We ran DFT (r2SCAN) on Ag2MoBr6 in R-3 and found that its magnetization M is 0.22 Bohr magnetons per atom.

We ran HSE12s on BaCu2Ga5 in Immm and found that its theoretical energy band gap is 0.00 eV.

When the neutral K_i defect in KAgRuCl6 in P312 (27-atom cell) is calculated with CAM-B3LYP (remark: doubtful: the cells may be in different spin or electronic states, so their differences needn't come from the stated change), the theoretical largest gap near E_F is 1.672 eV.

We ran hybrid DFT (HSE06) on SrH2PbO2Br2 in Cm and found that its theoretical largest gap near E_F is 4.237 eV and its theoretical gap between the highest occupied and lowest unoccupied levels is 4.237 eV.

We ran DFT (PBEsol) on Zr3TiV8N4 in I4mm and found that its average DOS within approximately ±0.4 eV of the Fermi level is 0.829 states/eV per atom and its excess enthalpy over a mechanical mixture of P4/nmm TiV2N and P4/nmm ZrV2N is 21.76 meV atom⁻¹.

When the neutral v_Ga defect (13-fold site) in BaIr2PdGa4 in R-3m (32-atom cell) is calculated with hybrid DFT (HSE06), the average DOS within approximately ±0.4 eV of the Fermi level is 0.365 states/eV per atom.

We ran DFT (PBEsol) on the FeCo7(11-20) surface in P-6m2 (6.1 Å film) and found that its surface energy per unit area is 2.87 J m⁻².

When Ga2SnBi2 in I4/mmm is calculated with DFT (PBEsol), the unit-cell parameter a is 3.827 Å and the unit-cell parameter c is 17.44 Å.

When the O′3-type Na3SbCo2O6(010) surface (9.1 Å film) is calculated with HISS, the magnetization M is 0.50 Bohr magnetons per atom.

We ran WC on a (10-10)-oriented slab of Ti2NiAl3 (about 9 Å thick (on the ordered crystal's own axes), with Cu for the outermost Al) and found that its average DOS within approximately ±0.2 eV of the Fermi level is 0.914 states/eV per atom, its spin polarization P close to the Fermi level is -11.91 % and its maximum site-projected spin moment is 0.628 μ_B.

We ran MVS on the Ta4Co5(100) surface in I4/mmm (16.0 Å film) and found that its average DOS within approximately ±0.2 eV of the Fermi level is 0.822 states/eV per atom.

When the Cd_Cu defect in CuSnSb in F-43m (1 in 8) is calculated with SCAN+rVV10, the theoretical gap between the highest occupied and lowest unoccupied levels is 0.000 eV.

When the RuWO5(100) surface in Pmma (9.6 Å film) is calculated with DFT (r2SCAN), the nearest-neighbor distance averaged over all atoms is 1.842 Å, the z_max − z_min of the slab's atomic positions is 8.332 Å and the closest atom–atom distance is 1.723 Å.

We ran r2SCANh on In3AlP2As2 in Fmm2 and found that its theoretical energy band gap is 1.60 eV.

When a neutral Cu interstitial in Zn7S4Te3 in R3m (42-atom cell, from the pure elements) is calculated with hybrid DFT (HSE06) (remark: doubtful: it includes the strain energy of another functional's geometry), the ΔE_f is 2.42 eV.

When In3GaAl4Sb8 in Pm is calculated with DFT (r2SCAN), the unit-cell parameter a is 7.736 Å, the b-axis lattice constant is 4.463 Å and the unit-cell parameter c is 14.79 Å.

When the RuIr2Si2(0001) surface in P-3m1 (10.2 Å film) is calculated with DFT (r2SCAN), the E_vac − E_F is 4.91 eV.

We ran AM05 on Li3Zn5Ag6 in Amm2 and found that its theoretical energy band gap is 0.00 eV.

When the V2RhC(11-20) surface in P6_3/mmc (7.1 Å film) is calculated with DFT (r2SCAN), the E_vac − E_F is 4.00 eV.

We ran hybrid DFT (HSE06) on KGaTe2 in I-42d and found that its E_f is -0.79 eV per atom.

When ordered Hf0.5Zr0.5W2 in F-43m is calculated with DFT (LDA), the average DOS within approximately ±0.4 eV of the Fermi level is 0.468 states/eV per atom.

When a neutral Nb-on-Rh antisite (site 2 of 2) in HfNbRh6 in P4/mmm (32-atom cell) is calculated with BEEF-vdW, the average DOS within approximately ±0.4 eV of the Fermi level is 0.740 states/eV per atom.

When the Zn_Sn defect in Pd6AlSn2 in P-62m (25% Zn) is calculated with hybrid DFT (HSE06), the average DOS within approximately ±0.4 eV of the Fermi level is 0.293 states/eV per atom.

We ran r2SCAN+SOC on the N_C defect (site 1 of 4) in ordered Ta0.625Nb0.375C in R-3m (4.17% N) and found that its average DOS within approximately ±0.4 eV of the Fermi level is 0.321 states/eV per atom.

We ran DFT (r2SCAN) on a neutral H interstitial in SrAlSi2 in P-3m1 (32-atom cell, from the pure elements) and found that its ΔE_f is 0.07 eV.

We ran HSE03 on the Ba2ScO4(100) surface in I4/mmm (8.3 Å film) (remark: doubtful: it includes the strain energy of another functional's geometry) and found that its surface energy per unit area is 0.72 J m⁻².

When the SrH4N2(001) surface in I4_1/amd (5.5 Å film) is calculated with PBEsol+D3(BJ), the theoretical minimum vertical band gap is 2.275 eV.

We ran DFT (LDA) on the W_Nb defect in lithium niobite (LiNbO2) (1 in 8) (remark: doubtful: it includes the strain energy of another functional's geometry) and found that its substitutional energy is 3.41 eV.

We ran vdW-DF3-opt1 on Bi substituting for Ir in IrGe4 in P3121 (1 in 6) (remark: doubtful: it includes the strain energy of another functional's geometry) and found that its substitutional energy is 3.32 eV.

We ran LC-ωPBE on Re substituting for Si in Cu2ZnSiS4 in Pmn21 (1 in 4) and found that its theoretical largest gap near E_F is 6.303 eV, its theoretical gap between the highest occupied and lowest unoccupied levels is 6.303 eV, its total spin magnetic moment of the cell is 1 μ_B and its maximum site-projected spin moment is 0.618 μ_B. In experiments on undoped Cu2ZnSiS4 (orthorhombic, wurtzite-derived, Pmn21), the band gap is 3.04 eV.

When HfNi2As2 in P-3m1 is calculated with DFT (PBEsol), the theoretical energy band gap is 0.00 eV.

When the Ti2RuAu(110) surface in P4/mmm (6.4 Å film) is calculated with DFT (r2SCAN), the theoretical energy band gap is 0.00 eV.